Simulation summary

DFT (r2SCAN) run on Nd2Ir in Pnnm finished: atomic volume = 29 A^3/atom
HSEsol run on S2O5 in P1 finished: calculated smallest direct band-gap energy Eg,dir = 6.76 eV, crystallographic density Dx = 2.13 g cm⁻³, formation energy ΔEcp relative to the most competing phases = 31 meV atom⁻¹
r2SCAN+D4 run on YCuI4 in C2/m, (001) surface finished: E_surf = 0.1 J/m2
hybrid DFT (HSE06) run on Ge(SO3)(SeO3) in P213 finished: calculated energy gap = 4.8 eV
DFT (r2SCAN) run on Hf2Zr2TiC3N2 in Cm finished: enthalpy of formation = -1.4 eV/atom
DFT (r2SCAN) run on HoAl3(10-11) surface in P6_3/mmc finished: E_surf = 1.4 J/m2
DFT (r2SCAN) run on YBi2Mn3O11 in Pn-3 finished: incompressibility = 171 GPa
DFT (r2SCAN) run on ThSiS4(310) surface in I-42d finished: E_surf = 0.4 J/m2
DFT (r2SCAN) run on Pb2Hf4O11 in P-1 finished: Wulff-averaged surface energy = 0.76 J/m2, relative area of the most exposed facet family in the Wulff construction = 48 %, equilibrium morphology flatness = 1.97, Wulff shape elongation = 1.22, Wulff crystal sphericity = 0.80, energy of formation of a 5 nm nanocrystal = -2.837 eV/atom
hybrid DFT (HSE06) run on Sr2Cd2As2S in R-3m finished: calculated energy gap = 1.6 eV
DFT (r2SCAN) run on NiAs-type BaO(20-23) surface finished: E_surf = 0.7 J/m2
r2SCAN+U+rVV10 run on V2F9 in Cc (remark: the magnetic order is undecided) finished: highest magnetic moment on any atom = 0.44 μ_B, saturation magnetization = 0.09 T
DFT (r2SCAN) run on Co2Ni6Be3ZnSi4 in F-43m finished: modulus of rigidity = 78 GPa, Young's modulus = 209 GPa
r2SCAN+rVV10 run on Rb8PdI6 in Pm-3m finished: crystallographic density Dx = 3.90 g cm⁻³, formation energy ΔEcp relative to the most competing phases = 71 meV atom⁻¹, E_coh = 2.62 eV/atom
DFT (r2SCAN) run on ordered W0.5Mo0.5O3(010) surface in Pc finished: E_surf = 0.4 J/m2
DFT (r2SCAN) run on Al2HfO5 in Cmcm finished: incompressibility = 178 GPa
DFT (r2SCAN) run on Ba3SiO4(O2) in C2/c finished: incompressibility = 63 GPa
r2SCAN+D4 run on Ga2Cr7Te16 in R-3m finished: crystallographic density Dx = 6.20 g cm⁻³, formation energy ΔEcp relative to the most competing phases = 83 meV atom⁻¹, D(EF) = 0.21 per eV per atom
r2SCAN+rVV10 run on Cs3Sr2F7 in I4/mmm finished: atomic volume = 22 A^3/atom
DFT (r2SCAN) run on β-Lu2Si2O7 finished: enthalpy of formation = -3.5 eV/atom
DFT (r2SCAN) run on FeGaBSe4 in I-4, neutral Ga monovacancy finished: total magnetic moment difference (cell with one vacancy minus perfect cell) = 0.98 μ_B
DFT (PBEsol) run on Pt2Zn(100) surface in Pmma finished: workfunction = 5.0 eV
DFT (r2SCAN) run on LiTl8YCu6F24 in Pm-3 finished: enthalpy of formation = -2.2 eV/atom
r2SCAN+rVV10 run on LaSb2Se(001) surface in P4/nmm finished: E_surf = 0.5 J/m2